| formula | symmetry | system | method | remark | result |
|---|---|---|---|---|---|
| Cd3PSb | Pmm2 | - | PBEsol | - | a 4.293 angstrom; lattice constant b 4.547 angstrom; cell parameter along the c axis 6.710 angstrom; theoretical density 6.211 g/cc; mean nearest-neighbour distance 2.709 angstrom |
| ordered Sc0.5In0.25Al0.25N | I-4m2 | (100) biaxial strain, ε = +0.8% | PBEsol | without LO-TO splitting | highest Γ-point phonon frequency 586 cm-1 |
| PtSSe | P-1 | P-1 order with 54% unlike pairs | PET-OMAD-S (machine-learned potential) | doubtful: it includes the strain energy of another functional's geometry | relative energy E_rel (reference: C2/m ordering) 1.865 meV atom⁻¹ |
| VSr2SbO6 | P4/mmm | - | PBE | - | formation energy -2.27 eV/atom |